DFT results

Calculations on Ce-doped polar orthorhombic ZrO2 (Pca2₁) with Ce on 6.25% of cation sites ((001)-oriented film, ε = -3% (biaxial), one Zr30Ce2O64 special quasirandom structure, monodomain, x1 along the long cell axis, x3 along P referenced to fluorite) with LDA (remark: not checked against measurements) yield a stiffness coefficient C44 of 87 GPa, a stiffness coefficient C55 of 99 GPa and a stiffness coefficient C66 of 147 GPa.
With r²SCAN+rVV10, we obtain for ferroelectric orthorhombic (Pca2_1) HfO2 with 4.69% uncompensated oxygen vacancies (per O site) (cell and ions relaxed to zero stress, Hf32O61 cell, single-domain state, 1 along the long axis, 3 along P measured from the fluorite phase) (remark: not checked against measurements) a stiffness coefficient C44 of 97 GPa, a stiffness coefficient C55 of 99 GPa and a stiffness coefficient C66 of 141 GPa.